DFT results

ScNi$_4$In$_8$ (space group I4/mmm) was studied in r2SCAN, where its energy of formation equals -0.16 eV per atom. Within r²SCAN+U+rVV10 shifted to the HSE06 gap, CaPbMnCl$_6$ (space group P-31c) is found to have a refractive index at 589 nm (across c) of 1.91 and a refractive index at 589 nm (along c) of 1.90. Within r²SCAN+rVV10, Ag$_3$TcBr$_6$Cl$_2$ (space group C2/m) is found to have an energy of formation of -0.53 eV per atom. Within r2SCAN, Pd$_6$Cu$_2$Zn (space group Fmmm) is found to have a colour CIELAB (L*) of 83, a colour CIELAB (a*) of 1, a colour CIELAB (b*) of 6 and a colour CIELAB (C*) of 6. Ag$_6$SbBr$_{12}$ (space group R-3) was studied in r²SCAN+rVV10, where its mean Bader basin volume (Ag) equals 20.2 Å³, its mean Bader basin volume (Sb) equals 19.0 Å³ and its mean Bader basin volume (Br) equals 32.2 Å³. Within r²SCAN+U, Ce$_2$Te$_4$O$_{11}$ (space group C2/c) is found to have a nearest neighbours (Te–O) of 1.84 Å and a nearest neighbours (Ce–O) of 2.38 Å. Within r2SCAN, Ca$_5$Pd$_6$Sn (space group Immm) is found to have a mean Bader charge (Ca) of 1.33 e, a mean Bader charge (Pd) of -1.16 e and a mean Bader charge (Sn) of 0.32 e. HfPt$_8$ (space group I4/mmm) was studied in r2SCAN, where its unscreened plasma energy of free electrons equals 5.95 eV, its least unscreened plasma energy over polarisations equals 5.81 eV, its plasmonic quality −ε1/ε2 at 633 nm equals 0.37, its sunlight absorbed by an opaque piece equals 32 %, its daylight through a 10 nm film equals 21 % and its width of hyperbolic range equals 0.00 eV.